{"compound": "gaseous Co(CO)(NO)(OH2)⁻", "system": "doublet, in loosely held pieces, anion of: aqua(carbonyl)(nitrosyl)cobalt", "method": "ωB97X-D3(BJ)", "R_Co–C [angstrom]": 1.710, "R_Co–N [angstrom]": 1.796}
{"compound": "gas-phase protolysis CoCp(CO)2 + HI → CoI(CO)2 + CpH", "method": "ωB97X-D3(BJ)", "Co–C interatomic distance for the bond that reacts in the first reactant [angstrom]": 2.06, "Mayer bond order of the reacting Co-C bond in the first reactant": 2.08, "q(Co) (Hirshfeld, reactant 1) [e]": 0.00, "d(H–I) of the reacting bond in the second reactant [angstrom]": 1.61, "Mayer bond order (MBO) of the reactive H–I bond in the second reactant": 0.99}
{"compound": "transition state of the gas-phase protolysis CoCp2 + CH3OH → Co(CH3O)Cp + CpH", "system": "on the doublet potential energy surface", "method": "ωB97X-D3(BJ)", "Co-C distance (breaking bond) [angstrom]": 2.19, "Mayer bond order of the breaking Co–C bond": 0.87, "H-O distance (breaking bond) [angstrom]": 1.37, "Mayer bond order of the breaking H–O bond": 0.27, "distance between the Co and O atoms of the bond being made [angstrom]": 1.87, "BO_Mayer(Co–O) of the forming bond": 0.60}
{"compound": "gaseous Co(CO)4⁻", "system": "singlet, anion of: tetracarbonylcobalt", "method": "ωB97X-D3(BJ)", "centre-to-ligand Co–C distance [angstrom]": 1.757, "smallest ∠(C–Co–C) [deg]": 109, "widest C–Co–C angle [deg]": 110}
{"compound": "gaseous Co(CO)(NO)(PF3)⁻", "system": "doublet, anion of: carbonyl(nitrosyl)(trifluorophosphine)cobalt", "method": "ωB97X-D3(BJ)", "R_Co–C [angstrom]": 1.757, "R_Co–N [angstrom]": 1.706, "R_Co–P [angstrom]": 2.020, "∠C–Co–N [deg]": 133, "∠C–Co–P [deg]": 100, "∠N–Co–P [deg]": 128}
{"compound": "gaseous CoCp2⁻", "system": "triplet, anion of: bis(cyclopentadienyl)cobalt", "method": "ωB97X-D3(BJ)", "centre-to-ligand Co–C distance [angstrom]": 2.265, "angle between the Co–Cp centroid vectors [deg]": 180}
{"compound": "gas-phase Co(CH₂CHCH₂)(CO)₃ + SiH₂Cl₂ ligand-exchange product complex before dissociation into CoCl(CO)₃ and SiH₂ClCH₂CHCH₂", "system": "multiplicity = 1", "method": "ωB97X-D3(BJ)", "Co–C distance (bond broken in the reaction) [angstrom]": 2.09, "Co-C MBO (bond broken on reaction)": 1.15, "Si–Cl distance (bond broken in the reaction) [angstrom]": 3.76, "Si-Cl MBO (bond broken on reaction)": 0.00, "Co–Cl separation for the bond created by the reaction [angstrom]": 2.26, "Co–Cl Mayer BO (bond made in the reaction)": 0.89}
{"compound": "gaseous Co(CO)2(NO)(NCMe)", "system": "NCMe: acetonitrile", "method": "PBE0-D3(BJ)", "Co-C bond length (central atom to ligand) [angstrom]": 1.802, "shortest Co-N distance, centre to ligand [angstrom]": 1.682, "maximum Co-N distance between the central atom and its ligands [angstrom]": 1.956, "partial charge on the central Co from IAO population analysis [e]": 0.75, "Bader partial charge on the Co centre [e]": 0.81}
{"compound": "the transition state of the gas-phase protolysis CoCp2 + HCOOH → Co(HCOO)Cp + CpH", "system": "doublet path", "method": "ωB97X-D3(BJ)", "Co-C distance (breaking bond) [angstrom]": 2.22, "Mayer bond order of the breaking Co–C bond": 0.93, "H-O distance (breaking bond) [angstrom]": 1.23, "Mayer bond order of the breaking H–O bond": 0.44, "distance between the Co and O atoms of the bond being made [angstrom]": 1.95, "BO_Mayer(Co–O) of the forming bond": 0.49}
{"compound": "gaseous Co(CO)(NO)(NCMe)⁺", "system": "doublet, cation of: (acetonitrile)(carbonyl)(nitrosyl)cobalt", "method": "ωB97X-D3(BJ)", "centre-to-ligand Co–C distance [angstrom]": 1.942, "distance from the Co centre to the nearest ligand N atom [angstrom]": 1.770, "maximum centre-to-ligand Co–N distance [angstrom]": 1.984, "smallest angle between Co–C and Co–N bonds at the same Co atom [deg]": 103, "max. bond angle C-Co-N [deg]": 119, "angle between two Co–N bonds [deg]": 137}
{"compound": "gaseous Co(CO)3(NO)", "method": "PBE0-D3(BJ)", "Co-C bond length (central atom to ligand) [angstrom]": 1.802, "Co-N bond length (central atom to ligand) [angstrom]": 1.649, "partial charge on the central Co from IAO population analysis [e]": 0.70, "Bader partial charge on the Co centre [e]": 0.70}
{"compound": "product complex of the gas-phase protolysis CoCp2 + HI → CoCpI + CpH", "system": "spin-1/2 state", "method": "ωB97X-D3(BJ)", "Co–C distance (bond broken in the reaction) [angstrom]": 2.12, "Co-C MBO (bond broken on reaction)": 1.05, "H–I distance (bond broken in the reaction) [angstrom]": 5.21, "H-I MBO (bond broken on reaction)": 0.00, "Co–I separation for the bond created by the reaction [angstrom]": 2.50, "Co–I Mayer BO (bond made in the reaction)": 0.96}
{"compound": "gas-phase protolysis CoCp2 + CH3OH → Co(CH3O)Cp + CpH", "method": "ωB97X-D3(BJ)", "Co–C interatomic distance for the bond that reacts in the first reactant [angstrom]": 2.08, "Mayer bond order of the reacting Co-C bond in the first reactant": 2.18, "q(Co) (Hirshfeld, reactant 1) [e]": 0.12, "d(H–O) of the reacting bond in the second reactant [angstrom]": 0.96, "Mayer bond order (MBO) of the reactive H–O bond in the second reactant": 0.98}
{"compound": "gas-phase protolysis CoCp2 + N2H4 → Co(NH2NH)Cp + CpH", "method": "ωB97X-D3(BJ)", "Co–C interatomic distance for the bond that reacts in the first reactant [angstrom]": 2.08, "Mayer bond order of the reacting Co-C bond in the first reactant": 2.18, "q(Co) (Hirshfeld, reactant 1) [e]": 0.12, "d(H–N) of the reacting bond in the second reactant [angstrom]": 1.02, "Mayer bond order (MBO) of the reactive H–N bond in the second reactant": 0.99}
{"compound": "gas-phase reaction CoCp2 + SiH(NH2)3 → CoHCp + Si(NH2)3(cyclo[CHCHCHCHCH])", "system": "second reactant: a molecular model of a hydride on nitride; surface modeled: silicon nitride", "method": "ωB97X-D3(BJ)", "Co–C interatomic distance for the bond that reacts in the first reactant [angstrom]": 2.08, "Mayer bond order of the reacting Co-C bond in the first reactant": 2.18, "q(Co) (Hirshfeld, reactant 1) [e]": 0.12, "d(Si–H) of the reacting bond in the second reactant [angstrom]": 1.49, "Mayer bond order (MBO) of the reactive Si–H bond in the second reactant": 0.95, "silicon partial charge in reactant 2 (Hirshfeld scheme) [e]": 0.42}